First-principles data

Task: estimate the r²SCAN+rVV10 result for neutral antisite Mn on the Cu sublattice in Mn2CuSe4 (Fd-3m) (28-atom cell, from the pure elements) (remark: doubtful: it includes the strain energy of another functional's geometry).
Answer: formation energy -0.97 eV

Q: What does HSE06 give for a Lu dopant on a Sc site in a sheet of ScOBr (1 in 8) (remark: doubtful)?
A: The electron affinity is 3.20 eV.

Task: estimate the PBEsol result for a Cl dopant on a B site in NiB (C2/c) (1 in 16).
Answer: density of states within about 0.4 eV of the Fermi level 0.410 states/eV per atom

Task: estimate the PBEsol result for a Hg dopant on an Al site (next to 5 Al, 2 Rh and 2 Ti) in Al8CuRhTi2 (P4/mmm) (1 in 16).
Answer: substitution energy 0.42 eV

Task: estimate the r2SCAN result for Pt2HfScSr(100) (I-4m2) (6.8 Å film).
Answer: density of states within about 0.2 eV of the Fermi level 0.864 states/eV per atom

Q: What does HSE12s give for a neutral vacant Te site in SnHfS2Te2 (P-3m1) (24-atom cell)?
A: The density of states within about 0.4 eV of the Fermi level is 0.244 states/eV per atom.

Task: estimate the LC-ωPBE result for a neutral Al vacancy (site 2 of 2) in Sc2InAl2N5 (Imm2) (50-atom cell).
Answer: calculated gap between filled and empty levels 4.277 eV, net spin moment of the cell 3 μB and largest spin moment on one atom 0.657 μB

Task: estimate the optB88-vdW result for CdK2Cl4 (C2/m) (remark: doubtful: it includes the strain energy of another functional's geometry).
Answer: formation energy -1.87 eV per atom

Task: estimate the LDA result for a neutral vacant Ca site in In2Ni4LaCa (Pmm2) (32-atom cell).
Answer: density of states within about 0.4 eV of the Fermi level 0.824 states/eV per atom

Q: What does LDA give for PtNbSi(010) (Pnma) (9.5 Å film)?
A: The density of states within about 0.2 eV of the Fermi level is 0.764 states/eV per atom.

Q: What does PBEsol give for neutral antisite Ni on the Si sublattice (9-fold site) in Ni4ZrHf2Si4 (C2/m) (33-atom cell, from the pure elements)?
A: The formation energy is 1.79 eV.

Task: estimate the mBEEF result for a neutral Na vacancy (site 3 of 3) in Na2SO3 (P-3) (36-atom cell, from the pure elements) (remark: doubtful: it includes the strain energy of another functional's geometry).
Answer: formation energy 3.88 eV

Q: What does r2SCAN give for the (11-20) surface of SrHOI (P63mc) (4.2 Å film)?
A: The surface energy is 0.33 J/m².

Task: estimate the r2SCAN result for Al6Co5Ru(010) (Cmmm) (18.1 Å film).
Answer: work function 4.87 eV

Task: estimate the HSE06 result for a neutral Mg self-interstitial in Zn3MgSeTe3 (Pmm2) (32-atom cell).
Answer: largest shift of a host atom 2.659 Å

Q: What does LDA give for the (11-20) surface of MgPbSnSe3 (P3m1) (4.1 Å film)?
A: The ionization energy is 5.30 eV.

Task: estimate the r2SCAN result for CoLa (P21/m).
Answer: lattice constant a 3.954 Å, lattice constant b 3.860 Å, lattice constant c 6.352 Å, density 7.132 g/cm³, mean distance to the nearest neighbour 2.612 Å and mean distance from Co to its 2 nearest neighbours 2.281 Å

Task: estimate the r2SCAN result for the (10-10) surface of Y3PTe2 (P-3m1) (10.7 Å film).
Answer: work function 3.45 eV

Task: estimate the PBEsol result for a N dopant on a C site (next to 3 Ta and 3 V) in VTa2TiC3 (R3m) (1 in 12) (remark: doubtful: the average over energy may be far from the value at the Fermi level itself, and can even change the other way).
Answer: density of states within about 0.4 eV of the Fermi level 0.518 states/eV per atom

Task: estimate the r2SCAN result for AlIn2N3(10-10) (P-3m1) (8.2 Å film).
Answer: surface energy 2.22 J/m²

Task: estimate the PBEsol result for a neutral Ge-on-Te antisite in PdGeTe (P213) (24-atom cell).
Answer: density of states within about 0.4 eV of the Fermi level 0.367 states/eV per atom

Q: What does r2SCAN give for Cr2As(100) (P4/nmm) (7.0 Å film)?
A: The density of states within about 0.2 eV of the Fermi level is 0.390 states/eV per atom, the spin polarisation near the Fermi level is 83.41 % and the largest spin moment on one atom is 3.654 μB.

Q: What does HISS give for the (110) surface of NbMnIrAl (F-43m) (4.3 Å film) (remark: doubtful)?
A: The work function is 4.43 eV.

Task: estimate the rMS-RPBEl result for Al4ScAs3Se3 (Pmm2) (remark: doubtful).
Answer: hole mass (harmonic mean over directions) 1.100 m_e